Computed values

- Cu3S8 in R-3, rhombohedral: r²SCAN optical transmission window width above the lowest-energy plasmon 0.00 eV, spectral bandwidth of optical hyperbolicity 0.00 eV, chroma √(a*² + b*²) 35, L* value 44, a* value 34, CIE 1976 colour parameter b* -8
- Li2Mg4Hf9N14 in P-3m1, trigonal: r²SCAN+rVV10 optical transmission window width above the lowest-energy plasmon 0.95 eV, spectral bandwidth of optical hyperbolicity 0.25 eV, chroma √(a*² + b*²) 36, L* value 48, a* value 36, CIE 1976 colour parameter b* 1